First-principles data

interstitial C at the asymmetric 52.2° grain boundary (3 -4 0)/(2 -11 10) (Σ75) in fcc Rh, site ranked 45 of 141 from the most stable by a learned potential, 0.92 solute atoms per nm² / PBEsol + Landauer transport (remark: the same calculation in r2SCAN missed its lab check on pure metals' clean boundaries) / impurity-induced excess boundary resistance (resistance × area): 0.018 fΩ m² / Sharvin-corrected specific resistance: 0.441 fΩ m² / electron reflection coefficient R (mean), (3 -4 0) side incidence: 50.8 % / electron reflection coefficient R (mean), (2 -11 10) side incidence: 50.2 % / Landauer conductance per unit area: 1.145 ×10¹⁵ S/m²
S at the symmetric Σ5 (310)[001] tilt GB in Mo (bcc), interstitial, 3.19 solute atoms per nm² / r2SCAN + Landauer transport (remark: this method missed its lab check on pure metals' clean boundaries; the solute changed the boundary's structure; may not be converged) / impurity-induced excess boundary resistance (resistance × area): 0.25 fΩ m² / Sharvin-corrected specific resistance: 0.918 fΩ m² / mean electron reflectance: 53.0 % / Landauer conductance per unit area: 0.5771 ×10¹⁵ S/m²
H interstitial at the Σ3 (112)[1-10] symmetric tilt grain boundary of CsCl-type NiAl, 1.24 solute atoms per nm² / PBEsol + Landauer transport (remark: the same calculation in r2SCAN missed its lab check on pure metals' clean boundaries) / impurity-induced excess boundary resistance (resistance × area): 0.010 fΩ m² / Sharvin-corrected specific resistance: 0.290 fΩ m² / mean electron reflectance: 23.4 % / Landauer conductance per unit area: 0.8055 ×10¹⁵ S/m²
P at the (11-23)[1-100] symmetric tilt boundary in hexagonal close-packed Ru, substituting for Ru, 3.63 solute atoms per nm² / LAK + Landauer transport (remark: the same calculation in r2SCAN missed its lab check on pure metals' clean boundaries; the solute changed the boundary's structure; may not be converged) / impurity-induced excess boundary resistance (resistance × area): 0.209 fΩ m² / Sharvin-corrected specific resistance: 0.866 fΩ m² / mean electron reflectance: 60.2 % / Landauer conductance per unit area: 0.6953 ×10¹⁵ S/m²
Mg at the Σ17 (410)[001] symmetric tilt grain boundary in fcc Cu, substituting for Cu, 3.79 solute atoms per nm² / PBEsol + Landauer transport (remark: the same calculation in r2SCAN missed its lab check on pure metals' clean boundaries; may not be converged) / impurity-induced excess boundary resistance (resistance × area): 0.008 fΩ m² / Sharvin-corrected specific resistance: 0.136 fΩ m² / mean electron reflectance: 13.4 % / Landauer conductance per unit area: 0.9861 ×10¹⁵ S/m²
interstitial O at the asymmetric 61.9° grain boundary (1 -5 5)/(-7 -1 1) (Σ17) in fluorite CoSi2, site ranked 70 of 77 from the most stable by a learned potential, 0.99 solute atoms per nm² / LAK + Landauer transport (remark: the same calculation in r2SCAN missed its lab check on pure metals' clean boundaries; may depend on the cell's size; may not be converged) / impurity-induced excess boundary resistance (resistance × area): 0.25 fΩ m² / Sharvin-corrected specific resistance: 3.34 fΩ m² / electron reflection coefficient R (mean), (1 -5 5) side incidence: 72.7 % / electron reflection coefficient R (mean), (-7 -1 1) side incidence: 72.3 % / Landauer conductance per unit area: 0.2172 ×10¹⁵ S/m²
phosphorus incorporated on aluminum sites at the Σ9 symmetric tilt GB (plane (221), rotation axis [1-10]) in CsCl-type RuAl, 1.25 solute atoms per nm² / LAK + Landauer transport (remark: the same calculation in r2SCAN missed its lab check on pure metals' clean boundaries; may not be converged) / impurity-induced excess boundary resistance (resistance × area): -0.014 fΩ m² / Sharvin-corrected specific resistance: 0.887 fΩ m² / mean electron reflectance: 55.0 % / Landauer conductance per unit area: 0.6199 ×10¹⁵ S/m²
O-decorated Σ11 (113)[1-10] STGB of FCC Ir, substituting for Ir, 1.17 solute atoms per nm² / r2SCAN + Landauer transport (remark: this method missed its lab check on pure metals' clean boundaries; may not be converged) / impurity-induced excess boundary resistance (resistance × area): 0.075 fΩ m² / Sharvin-corrected specific resistance: 0.361 fΩ m² / mean electron reflectance: 42.4 % / Landauer conductance per unit area: 1.174 ×10¹⁵ S/m²
interstitial O at the asymmetric 31° grain boundary (-5 -3 4)/(-3 2 1) in θ-CuAl2, site ranked 3 of 88 from the most stable by a learned potential, 0.91 solute atoms per nm² / LAK + Landauer transport (remark: the same calculation in r2SCAN missed its lab check on pure metals' clean boundaries) / impurity-induced excess boundary resistance (resistance × area): 0.082 fΩ m² / Sharvin-corrected specific resistance: 1.12 fΩ m² / electron reflection coefficient R (mean), (-5 -3 4) side incidence: 51.7 % / electron reflection coefficient R (mean), (-3 2 1) side incidence: 50.2 % / Landauer conductance per unit area: 0.4561 ×10¹⁵ S/m²